Computed values

compound, case, theory, remark, ¹⁷O quadrupolar coupling constant C_Q [MHz], EFG asymmetry parameter η
InGaZnO4 in a low-density amorphous state at 5.53 g/cm³, "O atom (bonded to 1 In, 1 Ga and 1 Zn; 3.24 Å from the defect) at an O vacancy (charge 0; the missing O was bonded to 2 In and 2 Zn; nearest metals In at 1.6 Å, In at 1.9 Å, Zn at 2.4 Å, Zn at 3.1 Å and Ga at 3.6 Å)", DFT (r2SCAN), "such values missed their lab check; a learned potential made the glass; the sign means little, as η is near 1", -3.84, 0.91